HSE gives Au6TiY (Pmm2, orthorhombic) a mean density of states in a window of roughly ±0.4 eV centred on E_F of 0.390 states/eV per atom.
HSE gives In2SnBi2 (C2/m) (remark: doubtful) a mean density of states in a window of roughly ±0.4 eV centred on E_F of 0.357 states/eV per atom.
HSE predicts that Ir2Ca3Sr2 (P-1, triclinic) has a mean density of states in a window of roughly ±0.4 eV centred on E_F of 0.399 states/eV per atom.
r²SCAN+rVV10 predicts that Fe5VC2 (P21, monoclinic) (remark: doubtful) has a mean density of states in a window of roughly ±0.4 eV centred on E_F of 0.601 states/eV per atom, a spin polarization near E_F of -29.37 %, a largest single-site spin moment (m_max) of 2.530 μB and a mixing energy relative to V3C and Fe3C in the Pnma structure of -6.689 meV per atom.
SOGGA predicts that Ga5ZnAg6 (C2/m, monoclinic) has a mean density of states in a window of roughly ±0.4 eV centred on E_F of 0.325 states/eV per atom.
MN15-L predicts that SnGeSi (P-3m1, trigonal) has a mean density of states in a window of roughly ±0.4 eV centred on E_F of 0.215 states/eV per atom.
r²SCAN predicts that N-site O (site 2 of 4) in Ti3Hf2CN4 (I4mm, tetragonal) (1 in 20) has a mean density of states in a window of roughly ±0.4 eV centred on E_F of 0.364 states/eV per atom.
r²SCAN+D4 predicts that In2Al2NAs3 (Amm2) has a mean density of states in a window of roughly ±0.4 eV centred on E_F of 0.140 states/eV per atom.
SOGGA gives a neutral Ta-on-Ir antisite (site 1 of 2) in TaWIr6 (P4/mmm) (32-atom cell) a mean density of states in a window of roughly ±0.4 eV centred on E_F of 0.471 states/eV per atom.
HSE predicts that N-site O in PdCr3N (Pm-3m, cubic) (25% O) (remark: not the ground state; doubtful) has a mean density of states in a window of roughly ±0.4 eV centred on E_F of 0.660 states/eV per atom.
GGA-PBEsol gives Co3Nb4 (P6/mmm, hexagonal) a mean density of states in a window of roughly ±0.4 eV centred on E_F of 1.086 states/eV per atom, a G_H of 115.0 GPa, an E_VRH of 294.9 GPa, a C11 of 415.7 GPa, a C12 of 136.2 GPa and a C13 of 124.0 GPa.
HSE predicts that Hf-site Sc (site 2 of 2) in Hf3SrAs4 (P63/mmc, hexagonal) (1 in 18) has a mean density of states in a window of roughly ±0.4 eV centred on E_F of 0.270 states/eV per atom.